{"formula": "La4N2S3", "sg": "Pnnm", "case": "(100) surface, 13.6 Å film", "xc": "LDA", "remark": "doubtful: the cells may differ in a second way, such as a distortion that only some of them made, so their differences needn't come from the stated change", "VBM depth below vacuum [eV]": 3.26}
{"formula": "ordered AlP0.5As0.5", "sg": "#160", "case": "(11-20) facet, 13.8 Å thick film", "xc": "PBE+D3", "VBM depth below vacuum [eV]": 5.41}
{"formula": "K2Au2GeSe4", "case": "(010)-cut slab, with a thickness of about 10 Å, orientation given in the ordered crystal's own axes", "xc": "PW91", "VBM depth below vacuum [eV]": 5.04}
{"formula": "ordered GeS1.5Se0.5", "case": "sulfur-site tellurium (site 2 of 3) in a sheet, 1 out of 18", "xc": "HSE06", "remark": "doubtful", "VBM depth below vacuum [eV]": 6.45}
{"formula": "Li4OI2", "sg": "#139", "case": "two-dimensional structure, 1L", "xc": "r2SCAN+rVV10", "VBM depth below vacuum [eV]": 6.29}
{"formula": "InGaNAs", "sg": "P3m1", "case": "(11-20) surface, 3.7 Å film", "xc": "LDA", "VBM depth below vacuum [eV]": 5.24}
{"formula": "ScCu2InO4", "sg": "#164", "case": "(11-20) facet, 6.4 Å thick film", "xc": "WC", "VBM depth below vacuum [eV]": 4.41}
{"formula": "ordered Sn0.5Ge0.5", "sg": "#156", "case": "(11-20) facet, H-passivated thin film, t = 8.6 Å", "xc": "GGA-PBEsol", "VBM depth below vacuum [eV]": 4.46}
{"formula": "ordered W0.5Mo0.5Se2", "sg": "#51", "case": "two-dimensional structure, 1L", "xc": "optB88-vdW", "VBM depth below vacuum [eV]": 5.63}
{"formula": "Cd3MgZn2O6", "sg": "P31m", "case": "(10-10) surface, 10.1 Å film", "xc": "GGA-PBEsol", "VBM depth below vacuum [eV]": 5.92}
{"formula": "CdZrCSe", "sg": "#156", "case": "(11-20) facet, 4.0 Å thick film", "xc": "LDA", "VBM depth below vacuum [eV]": 4.19}
{"formula": "Sc2InN3", "sg": "#164", "case": "(10-10) facet, 5.6 Å thick film", "xc": "rev-vdW-DF2", "VBM depth below vacuum [eV]": 4.14}